formula, symmetry, system, theory, "bond distance r_Ge–Be (bond with the largest elongation, shear strain 0%) [angstrom]", "bond distance r_Ge–Be (bond with the largest elongation, shear strain 1.4%) [angstrom]", "bond distance r_Ge–Be (bond with the largest elongation, shear strain 3.5%) [angstrom]", "bond distance r_Ge–Be (bond with the largest elongation, shear strain 7%) [angstrom]", "bond distance r_Ge–Be (bond with the largest elongation, shear strain 10.5%) [angstrom]", "bond distance r_Ge–Be (bond with the largest elongation, shear strain 14%) [angstrom]"
germanium (Ge), Fd3̄m, "ordered substitutional alloy with Be occupying 1/16 of the Ge sites, neutral Ge₁₅Be supercell, space group F4̄3m, (111)[112̄] shear, all other stress components relaxed", r2SCAN, 2.275, 2.277, 2.275, 2.275, 2.283, 2.288